With r²SCAN ΔSCF on r²SCAN+rVV10 geometries, we obtain for a surface Ru atom (bonded to 6 Al and 4 Ru, and to N of the adsorbate; 0.1 Å above the adsorbate-free surface's top heavy atom; one of 2 alike) beside intact adsorbed N2H4 on bare (110) face of RuAl (adsorbate coverage of 1.00 per nm²) (remark: its lab check passed, but had no case like this) a ΔBE(Ru 3d5/2) vs. the substrate peak of 0.21 eV, an initial-state part of BE(Ru 3d5/2) − BE(substrate Ru 3d5/2) of 0.30 eV and a final-state term of ΔE$_{B}$(Ru 3d5/2) relative to the substrate peak of -0.09 eV.